| Crystal | Symmetry | System | Method | Remark | Result | experimental value |
|---|---|---|---|---|---|---|
| cubic PdYAs | F-43m | - | EV93 | doubtful | mean electronic relative permittivity 17.37; long-wavelength refractive index (mean over directions) 4.167 | - |
| trigonal Sc2YLi3S3Te3 | P31m | - | PBEsol | - | mean electronic relative permittivity 7.580; long-wavelength refractive index (mean over directions) 2.753 | - |
| rhombohedral ordered KSn0.5Ge0.5Br3 | R3 | - | r2SCAN | doubtful: this method may have relaxed the cell to another structure than the given one | mean electronic relative permittivity 3.517 | - |
| cubic spinel Zn2GeO4 | Fd-3m | - | PBEsol | - | mean electronic relative permittivity 4.680; long-wavelength refractive index (mean over directions) 2.163; birefringence (extraordinary less ordinary index) 0.000 | Zn2GeO4 (hexagonal, R-3): refractive index = 1.769 (at 589 nm, in the basal plane) |
| monoclinic InLaSe2 | P2_1/m | - | PBEsol | doubtful | mean electronic relative permittivity 13.43; long-wavelength refractive index (mean over directions) 3.664 | - |
| rhombohedral Cd3BeS2Se2 | R3m | -0.5% (10-10) biaxial strain | PBEsol | doubtful | mean electronic relative permittivity 6.748; long-wavelength refractive index (mean over directions) 2.598 | - |
| rhombohedral Ba2AsCl | R-3m | in the unit cell of Ba2PCl | LDA | doubtful | mean electronic relative permittivity 7.513; long-wavelength refractive index (mean over directions) 2.741 | - |
| orthorhombic B3P2Sb | Imm2 | - | GAM | doubtful | mean electronic relative permittivity 9.955; long-wavelength refractive index (mean over directions) 3.155 | - |
| MgIn2Se4 | I422 | - | r2SCAN | doubtful | mean electronic relative permittivity 8.088; long-wavelength refractive index (mean over directions) 2.844 | - |
| Mg2CdO3 | Immm | - | PBEsol+U | - | mean electronic relative permittivity 4.179; long-wavelength refractive index (mean over directions) 2.044 | - |
| tetragonal GaLiI4 | I-4 | - | r2SCAN+D3(BJ) | - | mean electronic relative permittivity 3.472; long-wavelength refractive index (mean over directions) 1.863; birefringence (extraordinary less ordinary index) 0.042 | - |
| CsBeCl3 | C2/m | - | r2SCAN | - | mean electronic relative permittivity 2.498; long-wavelength refractive index (mean over directions) 1.581 | - |
| hexagonal AlKSi | P6_3/mmc | - | PBEsol | doubtful | mean electronic relative permittivity 14.49; long-wavelength refractive index (mean over directions) 3.806 | - |
| Ag4TiTe3S | Cm | - | PBEsol | doubtful | mean electronic relative permittivity 10.49; long-wavelength refractive index (mean over directions) 3.238 | - |
| monoclinic CaAsPN4 | Cc | - | PBEsol | - | mean electronic relative permittivity 4.915; long-wavelength refractive index (mean over directions) 2.217 | - |
| trigonal Zn3CdMg2Se6 | P3m1 | in the unit cell of Mg2CdZn3S6 | r2SCAN | - | mean electronic relative permittivity 5.574; long-wavelength refractive index (mean over directions) 2.361; birefringence (extraordinary less ordinary index) 0.005 | - |